DFT results

Compound, Symmetry, Functional, Result
F3 O1 Tc1, P2_12_12_1, r2SCAN meta-GGA, net magnetic moment μ 0.0 μB per atom
Cu1 Ni1 Sc1 Si2, I-4m2, r2SCAN meta-GGA, mean Bader basin volume V_Bader of Sc 11.1 Å3; mean Bader basin volume V_Bader of Ni 13.8 Å3; mean Bader basin volume V_Bader of Cu 13.2 Å3; mean Bader basin volume V_Bader of Si 16.1 Å3
Ag1 Au4 Cu3, Pmma, r2SCAN meta-GGA, volume per atom 15 Å3/atom
As3 Bi1, Pmm2, r2SCAN+rVV10, Bi 6s PDOS at E_F (states/eV/Bi atom) 0.016; Bi 6p PDOS at E_F (states/eV/Bi atom) 0.034; As 4s PDOS at E_F (states/eV/As atom) 0.012; As 4p PDOS at E_F (states/eV/As atom) 0.084
Sb2 Si2 Ta1 Ti1, P4mm, r2SCAN meta-GGA, formation enthalpy -0.4 eV per atom
Fe2 Nb2 Y1, I4/mmm, r2SCAN meta-GGA, maximum ρλ over the transport axes 23.0 ×10⁻¹⁶ Ω m²
Ag2 Sb3 Se2 Te3, I4/mmm, r2SCAN+rVV10, maximum ρλ over the transport axes 275 ×10⁻¹⁶ Ω m²
Sc1 Y2 Zn2, P4/mbm, r2SCAN meta-GGA, occupation n_4d per Y atom 2.5; Y 4d-band center vs. E_F (occupied states) -1.33 eV; occupation n_3d per Sc atom 1.7; Sc 3d-band center vs. E_F (occupied states) -0.80 eV; occupation n_3d per Zn atom 9.9; Zn 3d-band center vs. E_F (occupied states) -7.09 eV
La2MgZn3, P-3m1, r2SCAN meta-GGA, "ħω_p (intraband, unscreened) 2.60 eV; lowest bare plasma energy over all polarisations 2.45 eV; lowest plasmon energy 12.13 eV; plasmonic FOM (−Re ε/Im ε) at 633 nm 0.45; α_s (opaque sample) 36 %; T_lum (film thickness 10 nm) 24 %"
LiPa9O20, P-1, r2SCAN meta-GGA, maximum ρλ over the transport axes 122 ×10⁻¹⁶ Ω m²; spin polarization of the current 100 %
H3 Na1 Ra1, Pm-3m, r2SCAN meta-GGA, electron effective mass for density of states calculations 0.71 m₀; effective density of states in the conduction band at 300 K 1.5e+19 cm^-3; energy offset of the second conduction band from the first 2.54 eV; effective mass of a hole (m*_h) 0.79 m₀; DOS effective mass m*_DOS (holes) 1.6 m₀; N_v at 300 K 5e+19 cm^-3
Ba3 P1 Te1, P2_1/m, r2SCAN+rVV10, elastic modulus c44 3.9 GPa; elastic modulus c55 12.9 GPa; elastic modulus c66 22.0 GPa; elastic modulus c15 1.3 GPa; elastic modulus c25 0.1 GPa; elastic modulus c35 -0.1 GPa
Li1 Ni1 O6 Pt2, C2/m, r2SCAN+U, volume per atom 12 Å3/atom
NiMn2Se4, C2/m, r2SCAN meta-GGA, saturation magnetization 0.53 T; degree of spin polarisation at the Fermi energy 87 %
Cu1 Pd14 Sn1, Amm2, r2SCAN meta-GGA, occupation n_5p per Sn atom 2.5; Sn 5p-band center vs. E_F (occupied states) -4.35 eV
CmSI, R-3m, r2SCAN+rVV10, m_e* 6.10 m₀